Task: estimate the BLYP result for Zr₄FeNi [I422, no. 97] (remark: doubtful: it includes the strain energy of another functional's geometry).
Answer: mixing enthalpy with respect to I4/mcm Zr₂Ni and I4/mcm Zr₂Fe 12.06 meV atom⁻¹